DFT results

r²SCAN predicts that Ba2SrRhO6 (C2/m, no. 12) has a maximum sphere-projected spin moment of 1.28 μ_B and an energy of the lowest competing magnetic order relative to the lowest altermagnetic order of -0.7 meV per magnetic atom.
r2SCAN+U predicts that NiFe(PO4)2 (P21/m, no. 11) has a maximum sphere-projected spin moment of 3.98 μ_B.
r2SCAN+U gives CsKNp2O7 (P4/mmm) a maximum sphere-projected spin moment of 0.99 μ_B.
r2SCAN+U predicts that CrSb(PO4)2 (P21/m, no. 11) has a maximum sphere-projected spin moment of 2.41 μ_B.
r2SCAN+rVV10 predicts that PuHI2 (R3m, no. 160) has a maximum sphere-projected spin moment of 4.42 μ_B.
r2SCAN+rVV10 predicts that KReOBr4 (C2/m, no. 12) has a maximum sphere-projected spin moment of 0.78 μ_B.
r²SCAN gives Nb2V2CoNi (Amm2, no. 38) a maximum sphere-projected spin moment of 1.06 μ_B and an energy of the lowest competing magnetic order relative to the lowest altermagnetic order of -11 meV per magnetic atom.
r2SCAN+rVV10 gives FeTaTe3 (P21/m, no. 11) a maximum sphere-projected spin moment of 2.78 μ_B.
When YMn2Ge2 (I4/mmm) is measured, the ordered moment is 2.95 μB (for Mn). r²SCAN predicts that YMn2Ge2 (I4/mmm, no. 139) has a maximum sphere-projected spin moment of 3.53 μ_B.
r²SCAN gives Y6CrGe2S14 (P1) a maximum sphere-projected spin moment of 3.28 μ_B.
r2SCAN+U+rVV10 predicts that V2IBr3 (C2/m, no. 12) has a maximum sphere-projected spin moment of 2.58 μ_B.
r²SCAN gives CaFeB4 (Cmmm, no. 65) a maximum sphere-projected spin moment of 1.27 μ_B.
r²SCAN predicts that LaCmS3 (Pnma, no. 62) has a maximum sphere-projected spin moment of 6.70 μ_B and an energy of the lowest competing magnetic order relative to the lowest altermagnetic order of -7.2 meV per magnetic atom.
r²SCAN gives VAgAu2 (P4/mmm, no. 123) a maximum sphere-projected spin moment of 2.04 μ_B.
r²SCAN gives AgPt2O6 (P-31m, no. 162) a maximum sphere-projected spin moment of 0.22 μ_B.
r²SCAN predicts that VFe2Ir5 (Fmm2) has a maximum sphere-projected spin moment of 3.07 μ_B and an energy of the lowest competing magnetic order relative to the lowest altermagnetic order of -285 meV per magnetic atom.